Calculated properties

* ZrHf2Al4 (I4/mmm): SevenNet-0 (machine-learned potential) shear modulus (Hill average) 24.43 GPa, Young's modulus (Hill average) 67.85 GPa, elastic constant C11 177.0 GPa, elastic constant C12 98.07 GPa, elastic constant C13 68.09 GPa, elastic constant C33 122.2 GPa
* Zn2CdSTe2 (C222): MACE-MPA-0 (machine-learned potential) shear modulus (Hill average) 19.14 GPa, Young's modulus (Hill average) 51.22 GPa, Poisson's ratio (Hill average) 0.338, longitudinal speed of sound in a polycrystal 3.673 km/s, transverse speed of sound in a polycrystal 1.816 km/s, elastic Debye temperature 206.7 K
* Ba3SeO6 (R-3): SevenNet-l3i5 (machine-learned potential) shear modulus (Hill average) 20.78 GPa, Young's modulus (Hill average) 57.94 GPa, elastic constant C11 121.5 GPa, elastic constant C12 70.99 GPa, elastic constant C13 72.81 GPa, elastic constant C33 146.4 GPa
* Mg3Zn2STe4 (R3m): PET-OMAD-S (machine-learned potential) shear modulus (Hill average) 13.95 GPa, Young's modulus (Hill average) 37.61 GPa, elastic constant C11 60.10 GPa, elastic constant C12 30.90 GPa, elastic constant C13 28.16 GPa, elastic constant C33 77.63 GPa